DFT results

With PBEsol ΔSCF on r²SCAN+rVV10 geometries, we obtain for an O atom (bonded to H and C, and to La of the surface; donating an H bond to O) of intact adsorbed acetylacetone (enol) on clean hexagonal La2O3(0001) (areal coverage of 0.83 per square nanometer) (remark: its lab check passed, but had no case like this; the substrate's O line converged slowly; at best metastable, as a reacted form is lower; a little less sure, as it converged slowly) a ΔBE(O 1s) vs. the substrate peak of 3.30 eV.